{"formula": "NiSi2", "sg": "Fm-3m", "case": "randomly distributed O interstitials, defect-to-lattice-site ratio 5.8:100, frozen ions, orientationally averaged", "xc": "PBEsol + Kubo-Greenwood", "remark": "not checked against measurements; not fully relaxed", "residual resistivity [μΩ cm]": 121, "residual resistivity per defect concentration [μΩ cm per % of sites]": 21}